Computed values

When BeZn3Te4 (P-4m2, tetragonal) (biaxially strained by +2.4% in the (100) plane) is calculated with GGA-PBEsol, the calculated lowest direct band-gap energy E_dir is 1.318 eV.
We ran r²SCAN on HfSn2C3 (P3m1, trigonal) and found that its calculated lowest direct band-gap energy E_dir is 1.829 eV.